Simulation summary

VSn3S4Te4 [P3m1], As(S) defect (site 4 of 4), 1 out of 12 | PET-OMat-S (machine-learned potential) (remark: doubtful: it includes the strain energy of another functional's geometry) | substitutional energy 1.30 eV